Simulation summary

Task: estimate the r²SCAN result for WTiO₅ (C2/c).
Answer: hole mass (harmonic mean over directions) 2.481 m_e

Task: estimate the LDA result for CIN (P4/nmm).
Answer: hole mass (harmonic mean over directions) 1.481 m_e, elastic constant C11 5.74 GPa, elastic constant C12 7.15 GPa, elastic constant C13 5.22 GPa and elastic constant C33 157.7 GPa

Q: What does r²SCAN give for LiNbCl₆ (lithium hexachloroniobate) (R-3)?
A: The hole mass (harmonic mean over directions) is 1.552 m_e.

Q: What does r2SCAN+D3(BJ) give for C₁₂H₆S₆ (C2/c) (remark: doubtful)?
A: The hole mass (harmonic mean over directions) is 3.266 m_e.

Q: What does PBEsol give for In₃AsS₃ (Cm) (remark: doubtful: the gap is so narrow that the bands may be inverted)?
A: The hole mass (harmonic mean over directions) is 0.624 m_e.

Q: What does r²SCAN give for NbBiBa₂O₆ (I4/m)?
A: The hole mass (harmonic mean over directions) is 0.388 m_e.

Q: What does LDA give for PbCdS2 (P3m1) (on the lattice of PbCdSe2) (remark: doubtful: a control may not isolate what it is meant to, or may not be quite as described)?
A: The hole mass (harmonic mean over directions) is 0.811 m_e.

Task: estimate the PBEsol result for ordered CdS₀.₂Se₀.₂Te₀.₆ (R3m) (+4.5% (0001) biaxial strain).
Answer: hole mass (harmonic mean over directions) 0.341 m_e, energy relative to the unstrained cell 27.27 meV/atom and mean in-plane stress, positive in tension 3.128 GPa

Q: What does r²SCAN give for MnMoF₅ (C2/c)?
A: The hole mass (harmonic mean over directions) is 3.707 m_e and the largest spin moment on one atom is 4.600 μB.

Task: estimate the r²SCAN result for Y₂Ba₂O₅ (P2₁/c) (remark: doubtful).
Answer: hole mass (harmonic mean over directions) 6.002 m_e

Q: What does r2SCAN+rVV10 give for Li₂BaSiO₄ (barium lithium orthosilicate) (I-42m) (+2% (100) biaxial strain) (remark: doubtful)?
A: The hole mass (harmonic mean over directions) is 1.273 m_e.

Task: estimate the r²SCAN result for Na3LuCl6 (R3).
Answer: hole mass (harmonic mean over directions) 1.526 m_e

Q: What does PBEsol give for TiCu₂Rb₂S₄ (P4₂/mcm) (+1% (001) biaxial strain) (remark: doubtful)?
A: The hole mass (harmonic mean over directions) is 2.167 m_e.

Task: estimate the HSE06+D3(BJ) result for C₁₀H₈BrN₃O₂ (P2₁/m) ((001) plane strained biaxially by +2%, remaining dimensions unchanged) (remark: doubtful: the k-points may have missed a band edge, or a crossing of bands).
Answer: hole mass (harmonic mean over directions) 4.828 m_e

Q: What does GLLB-SC give for GaAlS₂Se (Cmc2₁)?
A: The hole mass (harmonic mean over directions) is 1.119 m_e.

Q: What does r²SCAN give for AgNaSe (Cmme)?
A: The hole mass (harmonic mean over directions) is 1.057 m_e.

Q: What does optB88-vdW give for ordered W₀.₂₅Mo₀.₇₅S₁.₅Se₀.₅ (Imm2) (under 2 GPa)?
A: The hole mass (harmonic mean over directions) is 0.714 m_e.

Task: estimate the rev-vdW-DF2 result for SnZnSSe (P6₃mc) (-0.5% (0001) biaxial strain).
Answer: hole mass (harmonic mean over directions) 0.579 m_e, energy relative to the unstrained cell 0.323 meV/atom and mean in-plane stress, positive in tension -0.411 GPa

Task: estimate the HSE03+SOC result for C₈H₉IN₂O₃ (P-1) (remark: doubtful).
Answer: hole mass (harmonic mean over directions) 4.101 m_e

Q: What does TASK give for Mn₂HfPb₃O₉ (P-3m1)?
A: The hole mass (harmonic mean over directions) is 0.689 m_e and the largest spin moment on one atom is 2.992 μB.

Task: estimate the r²SCAN result for C₃H₅NS₂ (P-1) (under 1.5 GPa).
Answer: hole mass (harmonic mean over directions) 1.153 m_e

Task: estimate the r2SCAN+D3(BJ) result for ZnTe (P-3m1).
Answer: hole mass (harmonic mean over directions) 0.321 m_e
When ZnTe (phase not stated) is measured, the hole mass is 0.6 m_e (directional geometric average mass).

Task: estimate the GLLB-SC result for C₂H₆Hg (P2₁/c) (lattice fixed to that of C₂H₆Zn) (remark: doubtful).
Answer: hole mass (harmonic mean over directions) 1.481 m_e

Q: What does TASK give for ordered Cd₀.₈Zn₀.₂S (I-4m2)?
A: The hole mass (harmonic mean over directions) is 0.468 m_e.

Task: estimate the PBEsol result for Ta₃Ba₄NaO₁₂ (Im-3m) (under +3% shear between [110] and [001]) (remark: doubtful: the result may have an error that comes from the set-up or the analysis).
Answer: hole mass (harmonic mean over directions) 1.063 m_e

Task: estimate the HSE12 result for Li₂GeTe₃ (P1).
Answer: hole mass (harmonic mean over directions) 0.827 m_e

Q: What does v2-sregTM give for PCl₅ (phosphorus(V) chloride) (P4/nmm)?
A: The hole mass (harmonic mean over directions) is 1.947 m_e.

Q: What does rev-vdW-DF2 give for TeI4 (I41/amd) (+2.4% biaxial strain in the (001) plane, other dimensions held)?
A: The hole mass (harmonic mean over directions) is 1.567 m_e, the energy relative to the unstrained cell is 3.238 meV/atom and the mean in-plane stress, positive in tension is 0.510 GPa.

Task: estimate the SOGGA result for CdLaPS (R-3m) (under +5.4% shear between [0001] and [1-100]).
Answer: hole mass (harmonic mean over directions) 0.561 m_e, energy relative to the unstrained cell 6.979 meV/atom and shear stress 1.757 GPa

Q: What does r²SCAN give for HfSSe (P6₃mc)?
A: The hole mass (harmonic mean over directions) is 0.337 m_e.

Task: estimate the rev-vdW-DF2 result for HgN₃ (mercury(I) azide) (P2₁/c).
Answer: hole mass (harmonic mean over directions) 0.761 m_e

Task: estimate the PBEsol+D3(BJ) result for C₂₀H₂₈F₂O₄ (P2₁/c) (remark: doubtful).
Answer: hole mass (harmonic mean over directions) 7.888 m_e